Compound & Symmetry & System & Theory & Remark & Result \\
\hline
diamond cubic Si & Fd-3m & Ta on Si's site, charge 0, spin 1/2, about D2d symmetry, nucleus: Si with 4 Si at 2.35 to 2.36 Å, 5.98 Å from the atom with the most spin, mean of 8 alike & HSE06 & - & N↑ − N↓ in the atom's Voronoi cell 0.003 electrons \\
monoclinic HfO$_2$ & P2$_1$/c & Mg substitutional on Hf, charge -1, spin 1/2, about C1 symmetry, nucleus: Hf with 7 O at 2.04 to 2.23 Å, 2.23 Å from the atom with the most spin & DD-PBE0 on HSE06 geometries & this charge is never the stable one & N↑ − N↓ in the atom's Voronoi cell -0.011 electrons \\
4H-SiC & - & missing C atom next to a B substitutional on Si, 4H polytype, charge 0, spin 1/2, on the hexagonal site of C and the quasi-cubic site of Si, about Cs symmetry, nucleus: Si with 4 C at 1.88 Å, 3.04 Å from the atom with the most spin, mean of 2 alike & PBEsol on HSE06 geometries & - & N↑ − N↓ in the atom's Voronoi cell 0.019 electrons \\
beta-Si$_3$N$_4$ & P6$_3$/m & B substitutional on Si, charge 0, spin 1/2, about Cs symmetry, nucleus: Si with 4 N at 1.73 to 1.76 Å, 3.25 Å from the atom with the most spin, mean of 2 alike & HSE06 & - & N↑ − N↓ in the atom's Voronoi cell 0.000 electrons; integrated p spin density inside the atomic PAW sphere -0.001 electrons; d contribution to the site's PAW-sphere spin magnetisation 0.001 electrons \\
alpha-quartz SiO$_2$ & P3$_2$21 & H interstitial next to a Mg substitutional on Si, charge 0, spin 1/2, about C1 symmetry, nucleus: Si with 4 O at 1.61 Å, 1.61 Å from the atom with the most spin & HSE06 & - & N↑ − N↓ in the atom's Voronoi cell -0.001 electrons; integrated s spin density inside the atomic PAW sphere -0.002 electrons; integrated p spin density inside the atomic PAW sphere -0.004 electrons; d contribution to the site's PAW-sphere spin magnetisation 0.003 electrons \\